We ran HSE06 on the B-Cu pair (B_Si–Cuᵢ) in α-quartz SiO₂ (P3₂21) (charge -1, spin 1/2, about C2 symmetry, nucleus: Cu with 2 O at 2.07 Å and 1 Si at 2.34 Å, part of the defect and with the most spin) (remark: transition-metal guests' couplings missed their lab check; this charge is never the stable one; much of the isotropic part may be the PAW potential's error; the orbital term is left out, and may be large) and found that its isotropic ⁶³Cu hyperfine coupling a is 3214 MHz.
When the gas-phase dissociative ionization e⁻ + BH2(SMe) → BH2⁺ + SMe + 2 e⁻ is calculated with ωB97M-V//ωB97X-D3(BJ) (remark: not checked against measurements), the thermochemical threshold energy at 0 K is 12.97 eV.
When an O atom (bonded to 3 Ga at 1.84 to 1.94 Å) in amorphous-phase Ga₂O₃ (quenched sample no. 3, free of defects) is calculated with r²SCAN with semicore states (remark: such values missed their lab check; a learned potential made the glass), the quadrupole coupling C_Q of ¹⁷O is 4.05 MHz.
We ran r2SCAN on monoclinic HfO₂ (P2₁/c) (baddeleyite lattice, a < b < c, β = 100°, stretched along [101̄], other σ_ij = 0) and found that its transverse strain (along [010], at 10.4% tensile strain) is -3.4 %, its transverse strain (along [010], at 11.2% tensile strain) is -3.7 % and its transverse strain (along [010], at 12.5% tensile strain) is -4.1 %.
When Cu (fcc) sigma-7 (321)[1̄11] symmetric tilt grain boundary with Ag solute (area per solute atom of 0.96 nm²) is calculated with PBEsol (remark: only its sign in r2SCAN was checked against measurements), the Rice-Wang change in the work of separation per solute atom (negative if embrittling) (solute at its most stable site on either fracture surface) is -0.22 eV.
We ran transition-state theory with Eckart tunneling on ωB97M-V//ωB97X-D3(BJ) on the protonolysis reaction BBr₃(g) + HI(g) → BBr₂I(g) + HBr(g) (remark: this method missed its lab check on rates) and found that its log10 of the rate constant in cm³ molecule⁻¹ s⁻¹ (100 °C, high-pressure limit) is -26.8, its log10 of the rate constant in cm³ molecule⁻¹ s⁻¹ (200 °C, high-pressure limit) is -23.9, its log10 of the rate constant in cm³ molecule⁻¹ s⁻¹ (300 °C, high-pressure limit) is -21.9 and its log10 of the rate constant in cm³ molecule⁻¹ s⁻¹ (400 °C, high-pressure limit) is -20.5.
When the gas-phase dissociative ionization e⁻ + Al(SiMe3)Cl2 → AlCl2⁺ + SiMe3 + 2 e⁻ is calculated with ωB97M-V//ωB97X-D3(BJ) (remark: not checked against measurements), the thermochemical threshold energy at 0 K is 10.91 eV.
When a Pd-for-Ga substitution (PdGa) in GaN (overall spin moment 2 μB when the defect charge is +1, 3 μB when it is 0) is calculated with r2SCAN (remark: such values missed their lab check), the emission width at 0 K (electron capture at charge +1) is 0.38 eV.
We ran r²SCAN+rVV10//rev-vdW-DF2 on the surface reaction BH₃(ads) + Cl(ads) → BH₂(ads) + HCl(ads) on Mo(110) bearing 8.9 preadsorbed Cl per nm² (surface cell area 1.12 nm²) (remark: not checked against measurements; the layer rearranges into a higher form than its reference, and a lower one may exist) and found that its reaction energy (each species adsorbed separately) is 0.64 eV.
We ran r²SCAN+rVV10 on a top Sr atom (originally bonded to 7 F) carrying 2 H (the surface has 2 F fewer) on SrF2(111) (1.29 nm² cell) and found that its Bader charge of the Sr atom is 1.67 e, its total Bader charge of the ligands is -1.55 e, its outward displacement of the Sr atom is 0.00 Å, its length of the Sr atom's shortest bond to the surface is 2.47 Å and its number of the Sr atom's remaining bonds to the surface is 5.
When the reaction CH₂NC(CH₃)NC* + O* → CHNC(CH₃)NC* + OH* on the Ni(111) surface is calculated with rev-vdW-DF2 (remark: not checked against measurements), the reaction energy (each species adsorbed separately) is 0.04 eV.
When a surface Ru atom (bonded to 9 Ru, and to F of the adsorbate; 1.2 Å below the adsorbate-free surface's top heavy atom; one of 2 alike) beside intact adsorbed WF6 on O-precovered Ru(0001) (0.25 ML, hcp sites, 2×2) (θ = 0.99 nm⁻²) is calculated with r²SCAN+rVV10 (remark: partly dissociated, with a bond stretched by over 18%; a bond of the surface opens), the shortest bond length Ru-Ru is 2.56 Å, the longest bond length Ru-Ru is 2.74 Å and the bond length Ru-F (to the adsorbate) is 2.03 Å.